Calculated properties

a-InGaZnO4 at a low density of 5.53 g/cm³, O atom (bonded to 1 In, 1 Ga and 1 Zn; 3.66 Å from the defect) at an O vacancy (charge 0; the missing O was bonded to 1 Ga and 2 Zn; nearest metals Ga at 1.4 Å, Zn at 1.8 Å, Ga at 2.9 Å, Zn at 3.1 Å and Ga at 3.8 Å)
functional: DFT (r2SCAN)
remark: such values missed their lab check; a learned potential made the glass
¹⁷O quadrupolar coupling constant C_Q: 4.01 MHz
quadrupolar asymmetry: 0.08

amorphous In-Ga-Zn-O (In:Ga:Zn = 2:1:1), O atom (bonded to 2 In and 2 Zn; 3.72 Å from the defect) at an O vacancy holding two H (charge +2; as one H on metal and a hydroxyl; the missing O was bonded to 4 In; nearest metals In at 2.0 Å, In at 2.3 Å, In at 2.4 Å, In at 2.7 Å and In at 3.6 Å)
functional: DFT (r2SCAN)
remark: such values missed their lab check; a learned potential made the glass
¹⁷O quadrupolar coupling constant C_Q: -2.78 MHz
quadrupolar asymmetry: 0.42